DFT results

Formula  Case  Theory  Remark  Transition level above valence band of amorphous ZrO2 (+1/0) [eV]
V_O near the a-ZrO₂/a-Al₂O₃ interface  0.9 Å into the a-Al₂O₃ from interface 1  DFT-HSE06  one site in one model; a metastable level; includes a wider rearrangement of the stack; this method missed its lab check  3.66